DFT results

* rhombohedral In4C2Ge (space group R3m): r²SCAN+rVV10 density of states within about 0.2 eV of the Fermi energy 0.231 states/eV per atom
* Ba2FeNbO6 (space group Amm2), +1.6% biaxial strain in the (001) plane: DFT-PBE density of states within about 0.2 eV of the Fermi energy 0.228 states/eV per atom, spin polarization ratio near the Fermi energy -58.50 %, highest spin moment of any atom 3.588 μ_B, strain energy E_s 4.438 meV per atom, half-trace of the in-plane stress tensor (compression negative) 3.502 GPa
* orthorhombic ZrNbSi2 (space group Pmmm), at 5 GPa: LDA (VWN) density of states within about 0.2 eV of the Fermi energy 0.559 states/eV per atom
* trigonal VMoN2 (space group P-3m1), +3% biaxial strain in the (0001) plane: DFT (LDA) density of states within about 0.2 eV of the Fermi energy 0.497 states/eV per atom, average Fermi velocity 4.566 10⁵ m/s